Ti2Co2Pd2GaAl [P-4m2] (on the lattice of Mn2Co2Pd2GaAl) was studied in DFT-PBEsol, where its electronic DOS in a window of about ±0.2 eV centered on the Fermi energy equals 0.869 states/eV per atom, its electron spin polarization in an energy window around E_F equals -4.36 % and its maximum atom-resolved spin moment equals 0.258 Bohr magnetons.
Within DFT-PBEsol, KU2Se6 [Immm, no. 71] is found to have an electronic DOS in a window of about ±0.2 eV centered on the Fermi energy of 1.478 states/eV per atom, an electron spin polarization in an energy window around E_F of 91.98 % and a maximum atom-resolved spin moment of 1.696 Bohr magnetons.
Within WC, TaCr5 [Cmmm, no. 65] is found to have an electronic DOS in a window of about ±0.2 eV centered on the Fermi energy of 0.601 states/eV per atom.
Within LDA+SOC, YPt2Ge2 [P4/nmm, no. 129] (at the lattice parameters of UPt2Ge2) is found to have an electronic DOS in a window of about ±0.2 eV centered on the Fermi energy of 0.526 states/eV per atom.
HfZrTiTe6 [Cm, no. 8] (ε_[010] = +2%, uniaxial) was studied in v2-sregTM, where its electronic DOS in a window of about ±0.2 eV centered on the Fermi energy equals 0.320 states/eV per atom.
D022 VPt3 [I4/mmm, no. 139] was studied in DFT-PBEsol, where its electronic DOS in a window of about ±0.2 eV centered on the Fermi energy equals 0.932 states/eV per atom, its average band velocity magnitude at E_F equals 3.087 10⁵ m/s, its electron spin polarization in an energy window around E_F equals 26.45 %, its Voigt–Reuss–Hill shear modulus equals 124.3 GPa, its aggregate Young's modulus Y (VRH) equals 324.8 GPa and its stiffness matrix element C11 equals 390.0 GPa.
Within optPBE-vdW, Pt3NiZn [Cmcm] (no spin) is found to have an electronic DOS in a window of about ±0.2 eV centered on the Fermi energy of 1.149 states/eV per atom.
Within BEEF-vdW, Mo3MnAl2C2 [P3m1] is found to have an electronic DOS in a window of about ±0.2 eV centered on the Fermi energy of 0.464 states/eV per atom, an electron spin polarization in an energy window around E_F of -32.13 % and a maximum atom-resolved spin moment of 2.097 Bohr magnetons.
HfZrIr6B [F-43m, no. 216] (+3% biaxial strain parallel to (001)) was studied in DFT-PBEsol, where its electronic DOS in a window of about ±0.2 eV centered on the Fermi energy equals 0.410 states/eV per atom, its strain-induced change in total energy equals 38.12 meV atom⁻¹ and its avg. in-plane stress (+ = tension) equals 13.56 GPa.
Within TM, Ta2MoS4Se2 [P-6m2, no. 187] is found to have an electronic DOS in a window of about ±0.2 eV centered on the Fermi energy of 0.591 states/eV per atom.
Within SCC-DFTB (tight binding), Ag [Fm-3m, no. 225] (-1.5% biaxial strain parallel to (111)) is found to have an electronic DOS in a window of about ±0.2 eV centered on the Fermi energy of 0.333 states/eV per atom, an average band velocity magnitude at E_F of 11.77 10⁵ m/s, a strain-induced change in total energy of 3.944 meV atom⁻¹ and an avg. in-plane stress (+ = tension) of -2.330 GPa.
CuAlOSe [P4/nmm, no. 129] (at 1 GPa) was studied in HSE03, where its electronic DOS in a window of about ±0.2 eV centered on the Fermi energy equals 0.136 states/eV per atom.
Within LDA (VWN), WMo [Cmm2] (+3% biaxial strain in the (001) plane) is found to have an electronic DOS in a window of about ±0.2 eV centered on the Fermi energy of 0.589 states/eV per atom.
Within DFT-PBEsol, Sr3Ga2As4 [C2/m, no. 12] (+1% strain along the [010] axis, no transverse cell relaxation) is found to have an electronic DOS in a window of about ±0.2 eV centered on the Fermi energy of 0.111 states/eV per atom, a strain-induced change in total energy of 0.619 meV atom⁻¹ and a σ_uniaxial (tensile > 0) of 0.884 GPa.
Within SCAN, CdSn2Se3 [Immm, no. 71] is found to have an electronic DOS in a window of about ±0.2 eV centered on the Fermi energy of 0.047 states/eV per atom.
Within DFT (LDA), HfRu2Cu [P4/mmm, no. 123] is found to have an electronic DOS in a window of about ±0.2 eV centered on the Fermi energy of 1.111 states/eV per atom and an average band velocity magnitude at E_F of 3.435 10⁵ m/s.